{"compound": "tetragonal Co2GePd2Si5", "space_group": "P4mm, no. 99", "method": "MACE-MPA-0 (machine-learned potential)", "remark": "doubtful: it relaxed to a cell whose proportions differ from the given one's by over 8%", "lowest optical-branch frequency at the BZ center (negative for an imaginary mode) [cm⁻¹]": -83.03}
{"compound": "monoclinic Sn2Ge3Si3", "space_group": "Pm, no. 6", "method": "DFT-PBE", "lowest optical-branch frequency at the BZ center (negative for an imaginary mode) [cm⁻¹]": 44.34}
{"compound": "Sn2GeSiO8", "space_group": "P-4m2", "method": "PET-OMat-S (machine-learned potential)", "lowest optical-branch frequency at the BZ center (negative for an imaginary mode) [cm⁻¹]": -146.5}
{"compound": "cubic ReWSr2O6", "space_group": "Fm-3m, no. 225", "method": "MACE-MPA-0 (machine-learned potential)", "lowest optical-branch frequency at the BZ center (negative for an imaginary mode) [cm⁻¹]": -161.3}